In2Ga3P5 in Cm, -2.4% uniaxial strain along [010] / GGA-PBEsol / hole mass (harmonic mean over directions) 0.185 m_e / energy relative to the unstrained cell 4.752 meV/atom / uniaxial stress, positive in tension -2.844 GPa
Tl2SnCl6 (thallium hexachlorostannate) in Fm-3m, (001)-plane biaxial strain: -0.75% / LDA (remark: doubtful) / hole mass (harmonic mean over directions) 1.252 m_e